DFT results

Sr2CuSiS (P63/mmc); a learned potential, on a structure that the potential relaxed and DFT didn't; volume after relaxation with a machine-learning interatomic potential instead of DFT 24.17 Å³ per atom; ΔE_f with both energy and relaxation from an ML potential instead of DFT -1.167 eV per atom; MLP-predicted formation energy with respect to competing phases for a structure relaxed by the MLP only, without DFT 43 meV atom⁻¹
InSn2AsTe2 (P-3m1); a learned potential, on a structure that the potential relaxed and DFT didn't; volume after relaxation with a machine-learning interatomic potential instead of DFT 27.56 Å³ per atom; ΔE_f with both energy and relaxation from an ML potential instead of DFT -0.239 eV per atom; MLP-predicted formation energy with respect to competing phases for a structure relaxed by the MLP only, without DFT 81 meV atom⁻¹
Mg3O2 (P-3m1); a learned potential, on a structure that the potential relaxed and DFT didn't; volume after relaxation with a machine-learning interatomic potential instead of DFT 11.48 Å³ per atom; ΔE_f with both energy and relaxation from an ML potential instead of DFT -2.312 eV per atom; MLP-predicted formation energy with respect to competing phases for a structure relaxed by the MLP only, without DFT 187 meV atom⁻¹
niobium tungsten aluminum boride NbWAlB2 (Cmcm, no. 63); a learned potential, on a structure that the potential relaxed and DFT didn't; volume after relaxation with a machine-learning interatomic potential instead of DFT 11.50 Å³ per atom; ΔE_f with both energy and relaxation from an ML potential instead of DFT -0.419 eV per atom; MLP-predicted formation energy with respect to competing phases for a structure relaxed by the MLP only, without DFT 111 meV atom⁻¹
Hf2Nb9Tc intermetallic (Pmm2, no. 25); a learned potential, on a structure that the potential relaxed and DFT didn't; volume after relaxation with a machine-learning interatomic potential instead of DFT 18.07 Å³ per atom; ΔE_f with both energy and relaxation from an ML potential instead of DFT -0.058 eV per atom; MLP-predicted formation energy with respect to competing phases for a structure relaxed by the MLP only, without DFT 29 meV atom⁻¹
NiCu4Be4 (I4/mmm); a learned potential, on a structure that the potential relaxed and DFT didn't; volume after relaxation with a machine-learning interatomic potential instead of DFT 9.75 Å³ per atom; ΔE_f with both energy and relaxation from an ML potential instead of DFT -0.080 eV per atom; MLP-predicted formation energy with respect to competing phases for a structure relaxed by the MLP only, without DFT 74 meV atom⁻¹
Tc2CuIn8 intermetallic (P4/mmm, no. 123); a learned potential, on a structure that the potential relaxed and DFT didn't; volume after relaxation with a machine-learning interatomic potential instead of DFT 22.28 Å³ per atom; ΔE_f with both energy and relaxation from an ML potential instead of DFT -0.022 eV per atom; MLP-predicted formation energy with respect to competing phases for a structure relaxed by the MLP only, without DFT 17 meV atom⁻¹
Ir2Zn3 intermetallic (P63/mmc, no. 194); a learned potential, on a structure that the potential relaxed and DFT didn't; volume after relaxation with a machine-learning interatomic potential instead of DFT 13.96 Å³ per atom; ΔE_f with both energy and relaxation from an ML potential instead of DFT -0.169 eV per atom; MLP-predicted formation energy with respect to competing phases for a structure relaxed by the MLP only, without DFT 96 meV atom⁻¹
CaPdO2 (P4/mmm); a learned potential, on a structure that the potential relaxed and DFT didn't; volume after relaxation with a machine-learning interatomic potential instead of DFT 12.45 Å³ per atom; ΔE_f with both energy and relaxation from an ML potential instead of DFT -1.834 eV per atom; MLP-predicted formation energy with respect to competing phases for a structure relaxed by the MLP only, without DFT 167 meV atom⁻¹
Gd2RuCO2 (Immm, no. 71); a learned potential, on a structure that the potential relaxed and DFT didn't; volume after relaxation with a machine-learning interatomic potential instead of DFT 15.59 Å³ per atom; ΔE_f with both energy and relaxation from an ML potential instead of DFT -1.890 eV per atom; MLP-predicted formation energy with respect to competing phases for a structure relaxed by the MLP only, without DFT 342 meV atom⁻¹
yttrium niobium molybdenum carbide Y2NbMoC3 (R3m, no. 160); a learned potential, on a structure that the potential relaxed and DFT didn't; volume after relaxation with a machine-learning interatomic potential instead of DFT 14.64 Å³ per atom; ΔE_f with both energy and relaxation from an ML potential instead of DFT -0.330 eV per atom; MLP-predicted formation energy with respect to competing phases for a structure relaxed by the MLP only, without DFT 186 meV atom⁻¹
Be5Al3B4 (P-43m); a learned potential, on a structure that the potential relaxed and DFT didn't; volume after relaxation with a machine-learning interatomic potential instead of DFT 9.62 Å³ per atom; ΔE_f with both energy and relaxation from an ML potential instead of DFT -0.054 eV per atom; MLP-predicted formation energy with respect to competing phases for a structure relaxed by the MLP only, without DFT 38 meV atom⁻¹